compound	system	theory	result
second transition state in the aqueous cleavage of the Si-O bond of Si(CH3)2(OH)-OSiH3 (a cluster model of a low-k organosilicate) by F⁻ with NH4⁺	3 further explicit waters, etchant at 1 mol/L, its parts already together, associative path; at this point: Si-O breaks	ωB97M-V/SMD//B3LYP-D4	Wiberg bond order between the central Si and the leaving O 0.23; IAO-derived charge of the silicon center 1.72 e; IAO charge q(O) of the leaving atom -1.03 e
second transition state in the aqueous cleavage of the Si-O bond of SiF3-OTi(OH)3 (a cluster model of a silicate of Ti) by HF2⁻	3 further explicit waters, etchant at 1 mol/L, associative path; at this point: Si-F forms	ωB97M-V/SMD//B3LYP-D4	Wiberg bond order between the central Si and the leaving O 0.64; IAO-derived charge of the silicon center 2.02 e; IAO charge q(O) of the leaving atom -0.80 e; Si-F Wiberg bond order (forming bond) 0.08
first transition state in the aqueous cleavage of the Si-O bond of Si(C6H5)(OH)2-OSiH3 (a cluster model of a low-k film or a silane's monolayer) by acid hydrolysis with H3O⁺	3 further explicit waters, etchant at 1 mol/L, associative path; at this point: Si-O forms and H transfer	ωB97M-V/SMD//B3LYP-D4	Wiberg bond order between the central Si and the leaving O 0.47; IAO-derived charge of the silicon center 1.78 e; IAO charge q(O) of the leaving atom -0.90 e; Si-O Wiberg bond order (forming bond) 0.32
the intermediate in the aqueous cleavage of the Si-O bond of Si(OH)3-OAs(OH)2 (a cluster model of arsenic-doped oxide) by H3PO4 with H3O⁺	3 further explicit waters, etchant at 1 mol/L, its parts already together, associative path; at this point: adduct	ωB97M-V/SMD//B3LYP-D4	Wiberg bond order between the central Si and the leaving O 0.71; IAO-derived charge of the silicon center 1.88 e; IAO charge q(O) of the leaving atom -0.96 e
second transition state in the aqueous cleavage of the Si-O bond of Si(CH3)2(OH)-OSi(OH)3 (a cluster model of a low-k organosilicate) by H3PO4 with H3O⁺	3 further explicit waters, etchant at 1 mol/L, its parts already together, associative path; at this point: Si-O breaks and 2 H transfers	ωB97M-V/SMD//B3LYP-D4	Wiberg bond order between the central Si and the leaving O 0.41; IAO-derived charge of the silicon center 1.66 e; IAO charge q(O) of the leaving atom -0.93 e
the intermediate in the aqueous cleavage of the Si-O bond of Si(CH3)2(OH)-OSi(OH)3 (a cluster model of a low-k organosilicate) by water (helped by NH3)	3 further explicit waters, etchant at 1 mol/L, associative path; at this point: adduct	ωB97M-V/SMD//B3LYP-D4	Wiberg bond order between the central Si and the leaving O 0.66; IAO-derived charge of the silicon center 1.66 e; IAO charge q(O) of the leaving atom -1.01 e
the second transition state in the aqueous cleavage of the Si-O bond of Si(OH)3-OH by OH⁻	6 further explicit waters, etchant at 1 mol/L, associative path; at this point: Si-O breaks and H transfer	ωB97M-V/SMD//B3LYP-D4	Wiberg bond order between the central Si and the leaving O 0.22; IAO-derived charge of the silicon center 1.89 e; IAO charge q(O) of the leaving atom -0.92 e
the second transition state in the aqueous cleavage of the Si-O bond of SiF3-OHf(OH)3 (a cluster model of a silicate of Hf) by F⁻	3 further explicit waters, etchant at 1 mol/L, associative path; at this point: 2 H transfers	ωB97M-V/SMD//B3LYP-D4	Wiberg bond order between the central Si and the leaving O 0.73; IAO-derived charge of the silicon center 2.03 e; IAO charge q(O) of the leaving atom -0.95 e
the first transition state in the aqueous cleavage of the Si-O bond of Si(OSiH3)(OH)F-OSiH3 (a cluster model of SiO2) by HF with H3PO4	3 further explicit waters, etchant at 1 mol/L, its parts already together, associative path; at this point: Si-F forms and H transfer	ωB97M-V/SMD//B3LYP-D4	Wiberg bond order between the central Si and the leaving O 0.73; IAO-derived charge of the silicon center 1.97 e; IAO charge q(O) of the leaving atom -1.01 e; Si-F Wiberg bond order (forming bond) 0.20
third transition state in the aqueous cleavage of the Si-O bond of Si(OH)2F-OH by acid hydrolysis with H3O⁺	3 further explicit waters, etchant at 1 mol/L, associative path; at this point: H transfer	ωB97M-V/SMD//B3LYP-D4	Wiberg bond order between the central Si and the leaving O 0.37; IAO-derived charge of the silicon center 1.95 e; IAO charge q(O) of the leaving atom -0.69 e
second intermediate in the aqueous cleavage of the Si-O bond of Si(OSiH₃)(OH)₂-OH (a cluster model of SiO₂) by HF₂⁻ with NH₄⁺	3 further explicit waters, etchant at 1 mol/L, its parts already together, associative path; at this point: adduct	ωB97M-V/SMD//B3LYP-D4	Wiberg bond order between the central Si and the leaving O 0.73; IAO-derived charge of the silicon center 1.92 e; IAO charge q(O) of the leaving atom -0.92 e; Si-F Wiberg bond order (new bond) 0.50
transition state in the aqueous cleavage of the Si-O bond of Si(C(CH3)3)(CH3)2-OSiH3 (a cluster model of a silylated oxide or low-k film) by water (helped by H3PO4)	3 further explicit waters, etchant at 1 mol/L, direct path with no adduct; at this point: Si-O forms, Si-O breaks and 2 H transfers	ωB97M-V/SMD//B3LYP-D4	Wiberg bond order between the central Si and the leaving O 0.20; IAO-derived charge of the silicon center 1.46 e; IAO charge q(O) of the leaving atom -0.87 e; Si-O Wiberg bond order (forming bond) 0.43
second transition state for cleavage of the Si–O bond in the SiO₂ cluster model SiF₃-OSiH₃ by HF₂⁻ in water	4 further explicit waters, etchant at 1 mol/L, associative path; at this point: Si-F forms and 3 H transfers	ωB97M-V/SMD//B3LYP-D4	Wiberg bond order between the central Si and the leaving O 0.61; IAO-derived charge of the silicon center 2.01 e; IAO charge q(O) of the leaving atom -1.01 e; Si-F Wiberg bond order (forming bond) 0.12
third transition state in the aqueous cleavage of the Si-O bond of SiF-O at a corner of the cage Si4O6, whose other corners bear H (a cluster model of SiO2) by water (helped by H3PO4)	3 further explicit waters, etchant at 1 mol/L, associative path; at this point: Si-O breaks and H transfer	ωB97M-V/SMD//B3LYP-D4	Wiberg bond order between the central Si and the leaving O 0.33; IAO-derived charge of the silicon center 1.93 e; IAO charge q(O) of the leaving atom -0.92 e
first transition state for cleavage of the Si–O bond in the SiO₂ cluster model Si(OSiH₃)F₂-OSiH₃ by HF₂⁻ in aqueous solution	no further explicit waters, etchant at 1 mol/L, associative path; at this point: Si-F forms	ωB97M-V/SMD//B3LYP-D4	Wiberg bond order between the central Si and the leaving O 0.76; IAO-derived charge of the silicon center 2.04 e; IAO charge q(O) of the leaving atom -1.02 e; Si-F Wiberg bond order (forming bond) 0.13
transition state in the aqueous cleavage of the Si-O bond of Si(C(CH3)3)(CH3)2-OSiH3 (a cluster model of a silylated oxide or low-k film) by H3PO4	3 further explicit waters, etchant at 1 mol/L, direct path with no adduct; at this point: Si-O forms, Si-O breaks and 3 H transfers	ωB97M-V/SMD//B3LYP-D4	Wiberg bond order between the central Si and the leaving O 0.46; IAO-derived charge of the silicon center 1.46 e; IAO charge q(O) of the leaving atom -0.85 e; Si-O Wiberg bond order (forming bond) 0.17
transition state 1 of aqueous Si-O bond cleavage in Si(OH)F₂-OSi(OH)₃, modelling SiO₂, by OH⁻ as the attacking anion with N(CH₃)₄⁺ as the cation	3 further explicit waters, etchant at 1 mol/L, its parts already together, associative path; at this point: Si-O forms	ωB97M-V/SMD//B3LYP-D4	Wiberg bond order between the central Si and the leaving O 0.75; IAO-derived charge of the silicon center 2.00 e; IAO charge q(O) of the leaving atom -1.03 e; Si-O Wiberg bond order (forming bond) 0.27
the third transition state in the aqueous cleavage of the Si-O bond of Si(OH)F2-OSi(OH)3 (a cluster model of SiO2) by F⁻ with NH4⁺	3 further explicit waters, etchant at 1 mol/L, its parts already together, associative path; at this point: 3 H transfers	ωB97M-V/SMD//B3LYP-D4	Wiberg bond order between the central Si and the leaving O 0.47; IAO-derived charge of the silicon center 1.92 e; IAO charge q(O) of the leaving atom -1.00 e
first intermediate in the aqueous cleavage of the Si-O bond of SiF3-OAl(OH)3⁻ (a cluster model of a silicate of Al) by H3PO4	3 further explicit waters, etchant at 1 mol/L, associative path; at this point: adduct	ωB97M-V/SMD//B3LYP-D4	Wiberg bond order between the central Si and the leaving O 0.82; IAO-derived charge of the silicon center 1.97 e; IAO charge q(O) of the leaving atom -1.08 e
TS2 (SiF₃-OSi(OH)₃ + HF, Si–O cleavage, SiO₂ cluster model, aq.)	2 further explicit waters, etchant at 1 mol/L, associative path; at this point: Si-O forms and H transfer	ωB97M-V/SMD//B3LYP-D4	Wiberg bond order between the central Si and the leaving O 0.58; IAO-derived charge of the silicon center 2.05 e; IAO charge q(O) of the leaving atom -0.96 e; Si-O Wiberg bond order (forming bond) 0.05